DFT results

crystal  system  functional  workfunction [eV]
Al3Pd2RhHf3  (10-10)-oriented film, slab thickness of about 12 Å, indexed in the ordered cell, Pd atoms nearest the surface replaced with Ag  HISS  3.93